gallium nitride (GaN), B–Sc complex (BGa–ScGa), charge +1, spin 1/2, about Cs symmetry, nucleus: Ga with 4 N at 1.92 to 1.94 Å, 1.94 Å from the atom with the most spin, mean of 2 alike by r²SCAN on HSE06 geometries (remark: the isotropic part lacks core polarization; in a test radical the isotropic part was over 25% off the all-electron value) → isotropic hf interaction constant a of ⁶⁹Ga -106 MHz, dipolar hyperfine coupling T(⁶⁹Ga) (A∥ = A_iso + 2T) -0.90 MHz
gallium phosphide (GaP), antisite Ga on the P sublattice (GaP), charge -1, spin 1/2, about Cs symmetry, nucleus: Ga with 4 Ga at 2.35 to 2.52 Å, part of the defect and with the most spin by r²SCAN on HSE06 geometries (remark: the isotropic part lacks core polarization; in a test radical the isotropic part was over 25% off the all-electron value) → isotropic hf interaction constant a of ⁶⁹Ga -92.3 MHz, dipolar hyperfine coupling T(⁶⁹Ga) (A∥ = A_iso + 2T) 85.5 MHz